Computed values

crystal, symmetry, case, theory, result
BaInAlGe2, P3m1, -, PET-OMAD-S (machine-learned potential), C44 16.86 GPa; Hill-averaged Poisson ratio 0.302; polycrystalline P-wave velocity 3.746 km/s; transverse sound velocity v_t of the polycrystalline aggregate 1.994 km/s; θ_D^el 223.5 K
TaAgCu4, F-43m, -, HSE06, density of states N(E) averaged over approximately E_F ± 0.2 eV 0.198 states/eV per atom; Voigt–Reuss–Hill shear modulus 75.89 GPa; Young's modulus E in the Hill approximation 196.4 GPa; C11 244.8 GPa; C12 115.7 GPa; C44 84.58 GPa
ZrTiSnS6, P3m1, +1% uniaxial strain along [11-20], HSE06+D3(BJ), V/N 20.5 Å³/atom
Nb2VN3, Amm2, -, HSE06, ΔE_f -1.24 eV per atom